Simulation summary

DFT-r2SCAN predicts that the (103) surface of BaTi2Bi2 (I4/mmm) has a work function Φ of 3.48 eV. DFT-r2SCAN gives the (01-14) surface of Sc3Ru4Zn5 (P-3m1) a work function Φ of 4.09 eV. DFT-r2SCAN gives the (100) facet of GaNi₂Mn₂As (P2₁/m) a work function Φ of 3.91 eV. DFT-r2SCAN gives the (211) surface of Mn3Si (Pm-3m) a work function Φ of 4.36 eV. DFT-r2SCAN predicts that the (131) facet of PtNi₄Co (Cmmm) has a work function Φ of 4.95 eV. DFT-r2SCAN predicts that the (110) facet of MnCoN₂ (I4̄2d) has a work function Φ of 4.69 eV. DFT-r2SCAN predicts that the (130) facet of FeHf (Cmcm) has a work function Φ of 3.83 eV. DFT-r2SCAN predicts that the (210) facet of westerveldite (iron arsenide) has a work function Φ of 4.67 eV. DFT-r2SCAN gives the (210) surface of Co2HfAl (Fm-3m) a work function Φ of 3.97 eV. DFT-r2SCAN predicts that the (101̄0) facet of NiAs-type chromium monotelluride (P6₃/mmc) has a work function Φ of 4.70 eV. DFT-r2SCAN gives the (301) facet of AlOsY (Imma) a work function Φ of 3.39 eV. DFT-r2SCAN gives the (001) facet of NiFeGe (Cmcm) a work function Φ of 4.07 eV.